DFT (r2SCAN) predicts that tetragonal CaLaPd$_5$Sb$_2$ (P4/mmm) has a Re ε$_r$ at 633 nm wavelength of -2.4 and an imaginary part of the dielectric function at 633 nm of 14.